{"compound": "Sr2CaPt2", "space_group": "P4/mbm", "method": "r2SCAN", "principal EFG component Vzz at the Sr site [×10²¹ V/m²]": 5.79, "ηQ(Sr)": 0.49, "Sr quadrupolar coupling constant CQ (absolute value) [MHz]": 42.7, "highest pure quadrupole resonance frequency of strontium [MHz]": 6.98, "principal EFG component Vzz at the Ca site [×10²¹ V/m²]": 2.88, "ηQ(Ca)": 0.00}
{"compound": "InGaN2", "space_group": "Pmc21", "method": "r2SCAN", "principal EFG component Vzz at the In site [×10²¹ V/m²]": -4.27, "ηQ(In)": 0.79, "In quadrupolar coupling constant CQ (absolute value) [MHz]": 79.6, "highest pure quadrupole resonance frequency of indium [MHz]": 12.6, "principal EFG component Vzz at the Ga site [×10²¹ V/m²]": -1.91, "ηQ(Ga)": 0.83}
{"compound": "Li5TiP3", "space_group": "C2/c", "method": "r2SCAN", "principal EFG component Vzz at the Ti site [×10²¹ V/m²]": -2.01, "ηQ(Ti)": 0.63, "Ti quadrupolar coupling constant CQ (absolute value) [MHz]": 12.0, "highest pure quadrupole resonance frequency of titanium [MHz]": 2.47}
{"compound": "Ba2AgAu6Ga", "space_group": "R-3m", "method": "r2SCAN", "principal EFG component Vzz at the Ba site [×10²¹ V/m²]": -1.52, "ηQ(Ba)": 0.02, "Ba quadrupolar coupling constant CQ (absolute value) [MHz]": 8.69, "highest pure quadrupole resonance frequency of barium [MHz]": 4.34, "principal EFG component Vzz at the Ag site [×10²¹ V/m²]": -12.0, "ηQ(Ag)": 0.01}
{"compound": "Sc6NpO12", "space_group": "R-3", "method": "r²SCAN+U", "principal EFG component Vzz at the Sc site [×10²¹ V/m²]": -4.04, "ηQ(Sc)": 0.66, "Sc quadrupolar coupling constant CQ (absolute value) [MHz]": 21.5, "highest pure quadrupole resonance frequency of scandium [MHz]": 4.39}
{"compound": "Fr2Ag2HfSe4", "space_group": "C222", "method": "r²SCAN+rVV10", "principal EFG component Vzz at the Se site [×10²¹ V/m²]": 10.9, "ηQ(Se)": 0.70}
{"compound": "C12H8F2OS", "space_group": "P-1", "method": "r²SCAN+rVV10", "principal EFG component Vzz at the O site [×10²¹ V/m²]": 15.1, "ηQ(O)": 0.67, "O quadrupolar coupling constant CQ (absolute value) [MHz]": 9.36, "highest pure quadrupole resonance frequency of oxygen [MHz]": 2.62, "principal EFG component Vzz at the S site [×10²¹ V/m²]": 16.8, "ηQ(S)": 0.12}
{"compound": "calcium magnesium orthosilicate", "space_group": "Pnma", "method": "r2SCAN", "principal EFG component Vzz at the Ca site [×10²¹ V/m²]": -3.67, "ηQ(Ca)": 0.99, "Ca quadrupolar coupling constant CQ (absolute value) [MHz]": 3.62, "highest pure quadrupole resonance frequency of calcium [MHz]": 0.694, "principal EFG component Vzz at the Mg site [×10²¹ V/m²]": 2.89, "ηQ(Mg)": 0.98}
{"compound": "LiTlRuBr6", "space_group": "P312", "method": "r²SCAN+rVV10", "principal EFG component Vzz at the Li site [×10²¹ V/m²]": 0.016, "ηQ(Li)": 0.00, "Li quadrupolar coupling constant CQ (absolute value) [MHz]": 0.016, "highest pure quadrupole resonance frequency of lithium [MHz]": 0.008, "principal EFG component Vzz at the Tl site [×10²¹ V/m²]": -4.06, "ηQ(Tl)": 0.00}
{"compound": "La3Au2In3", "space_group": "P-62m", "method": "r2SCAN", "principal EFG component Vzz at the La site [×10²¹ V/m²]": 2.75, "ηQ(La)": 0.87, "La quadrupolar coupling constant CQ (absolute value) [MHz]": 13.7, "highest pure quadrupole resonance frequency of lanthanum [MHz]": 2.70, "principal EFG component Vzz at the In site [×10²¹ V/m²]": -9.19, "ηQ(In)": 0.12}
{"compound": "CoPt2", "space_group": "Immm", "method": "r2SCAN", "principal EFG component Vzz at the Co site [×10²¹ V/m²]": -3.75, "ηQ(Co)": 0.80, "Co quadrupolar coupling constant CQ (absolute value) [MHz]": 38.1, "highest pure quadrupole resonance frequency of cobalt [MHz]": 7.60}
{"compound": "RbZn(HSeO3)2Cl", "space_group": "P2/c", "method": "r2SCAN", "principal EFG component Vzz at the Rb site [×10²¹ V/m²]": -3.11, "ηQ(Rb)": 0.83, "Rb quadrupolar coupling constant CQ (absolute value) [MHz]": 10.0, "highest pure quadrupole resonance frequency of rubidium [MHz]": 5.55, "principal EFG component Vzz at the Zn site [×10²¹ V/m²]": 2.80, "ηQ(Zn)": 0.84}
{"compound": "Ti2Te", "space_group": "I4/mmm", "method": "r2SCAN", "principal EFG component Vzz at the Ti site [×10²¹ V/m²]": -3.05, "ηQ(Ti)": 0.00, "Ti quadrupolar coupling constant CQ (absolute value) [MHz]": 18.2, "highest pure quadrupole resonance frequency of titanium [MHz]": 3.90, "principal EFG component Vzz at the Te site [×10²¹ V/m²]": 10.0, "ηQ(Te)": 0.00}
{"compound": "ScPd2Zn10", "space_group": "Fmmm", "method": "r2SCAN", "principal EFG component Vzz at the Sc site [×10²¹ V/m²]": -1.34, "ηQ(Sc)": 0.85, "Sc quadrupolar coupling constant CQ (absolute value) [MHz]": 7.11, "highest pure quadrupole resonance frequency of scandium [MHz]": 1.41, "principal EFG component Vzz at the Pd site [×10²¹ V/m²]": -6.60, "ηQ(Pd)": 0.69}
{"compound": "C16H20Cl2CuN4O10", "space_group": "P-1", "method": "r²SCAN+rVV10", "principal EFG component Vzz at the Cu site [×10²¹ V/m²]": -7.00, "ηQ(Cu)": 0.54, "Cu quadrupolar coupling constant CQ (absolute value) [MHz]": 37.2, "highest pure quadrupole resonance frequency of copper [MHz]": 19.5, "principal EFG component Vzz at the Cl site [×10²¹ V/m²]": -0.58, "ηQ(Cl)": 0.72}
{"compound": "Fe5Co", "space_group": "P4/mmm", "method": "r2SCAN", "principal EFG component Vzz at the Co site [×10²¹ V/m²]": -0.60, "ηQ(Co)": 0.00, "Co quadrupolar coupling constant CQ (absolute value) [MHz]": 6.09, "highest pure quadrupole resonance frequency of cobalt [MHz]": 1.31}